Computed values

Q: What does PBEsol on HSE06 geometries give for yttrium at a substitutional site (Y_Si) in Si (charge 0, spin 1/2, about C1 symmetry, nucleus: Si with 4 Si at 2.35 to 2.36 Å, 5.33 Å from the atom with the most spin) (remark: sensitive to the k-mesh)?
A: The net spin on the atom (in its Voronoi cell) is 0.015 electrons.

Q: What does DD-PBE0 on HSE06 geometries give for a fluorine–oxygen defect pair (F_i–O_C) in 4H-SiC (4H polytype, charge 0, spin 1/2, on the quasi-cubic site of C, about Cs symmetry, nucleus: Si with 4 C at 1.89 to 1.90 Å, 3.3 Å from the atom with the most spin)?
A: The net spin on the atom (in its Voronoi cell) is 0.019 electrons.